When the reaction 3 MoO2Cl2(g) → Mo(s) + 2 MoOCl3(g) + 2 O2(g) is calculated with r2SCAN+rVV10//rev-vdW-DF2 (remark: this method missed its lab check, putting depositions too far uphill), the electronic reaction energy is 9.95 eV, the reaction free energy with each gas at 1 bar (200 °C) is 9.00 eV, the reaction free energy with each gas at 1 bar (300 °C) is 8.81 eV and the reaction free energy with each gas at 1 bar (400 °C) is 8.62 eV.
When the reaction Co(tmeda)Cl2(g) + H2(g) → Co(s) + tmeda(g) + 2 HCl(g) (tmeda: tetramethylethylenediamine) is calculated with RPBE//rev-vdW-DF2 (remark: this method missed its lab check, putting depositions too far uphill), the electronic reaction energy is 0.49 eV, the reaction free energy with each gas at 1 bar (200 °C) is -0.29 eV, the reaction free energy with each gas at 1 bar (300 °C) is -0.43 eV and the reaction free energy with each gas at 1 bar (400 °C) is -0.58 eV.